Calculated properties

InAgCu2 [Pmmn]
functional: vdW-DF2
remark: doubtful: it includes the strain energy of another functional's geometry
ΔE_f: 0.24 eV/atom

tetragonal dimolybdenum boride
functional: MACE-MPA-0 (machine-learned potential)
ΔE_f: -0.34 eV/atom
observed: formation enthalpy -25.5 kcal/mol, or -0.369 eV/atom (298 K)

Ni3Pt2Pd2Mn [I4mm], superlattice with 1/1 periodicity
functional: vdW-DF2
remark: doubtful: it includes the strain energy of another functional's geometry
ΔE_f: 0.03 eV/atom

Ba4SbBiO [I4mm]
functional: MACE-MPA-0 (machine-learned potential)
ΔE_f: -1.51 eV/atom

Lu2La2SiGeO [I4mm], superlattice with 1/1 periodicity
functional: optPBE-vdW
remark: doubtful: it includes the strain energy of another functional's geometry
ΔE_f: -1.44 eV/atom

ordered ZnSi0.5Ge0.5PSb [P1], superlattice with 2/2 periodicity
functional: r²SCAN
ΔE_f: -0.15 eV/atom

PtPdTe2 [P-3m1], superlattice with 1/1 periodicity
functional: r²SCAN
ΔE_f: -0.30 eV/atom

SnAuAg2 [P3m1]
functional: LDA
ΔE_f: 0.08 eV/atom

GaAlMgSe4 [P222], superlattice with 1/1 periodicity
functional: TM
remark: doubtful: it includes the strain energy of another functional's geometry
ΔE_f: -0.86 eV/atom

CaRhGeN [P4/nmm]
functional: r²SCAN
ΔE_f: -0.83 eV/atom

AuSc2Hf [P4/mmm]
functional: HSE06
remark: doubtful: it includes the strain energy of another functional's geometry
ΔE_f: -0.36 eV/atom

Ga3In3As2Sb4 [C222], superlattice with 1/1 periodicity
functional: r²SCAN
ΔE_f: 0.03 eV/atom

CrMnB4 [P6/mmm], superlattice with 2/2 periodicity
functional: r²SCAN
remark: doubtful
ΔE_f: -0.32 eV/atom

IrRuGa2 [Fm-3m]
functional: optB86b-vdW
remark: doubtful: it includes the strain energy of another functional's geometry
ΔE_f: -0.40 eV/atom

MoSi2-type ZnTi2 [I4/mmm]
functional: LDA
remark: doubtful: it includes the strain energy of another functional's geometry
ΔE_f: -0.15 eV/atom

CuTiAu4 [C2/m], superlattice with 2/2 periodicity
functional: PBEsol
ΔE_f: -0.22 eV/atom